Q: What does PET-OMat-S (machine-learned potential) give for a neutral In vacancy (4-fold site) in InTe (I4/mcm) (32-atom cell, In-rich)?
A: The E_f is 2.12 eV.

Task: estimate the SevenNet-0 (machine-learned potential) result for Hf2Zr2TaNbN6 (C2).
Answer: average volume per atom 11.7 A^3/atom